Computed values

In₂AlGaSe₆ (P1, triclinic)
functional: DFT-HSE06
remark: doubtful: it includes the strain energy of another functional's geometry
InGaSe₃–InAlSe₃ mixing energy (Cc endmembers as reference): 0.303 meV per atom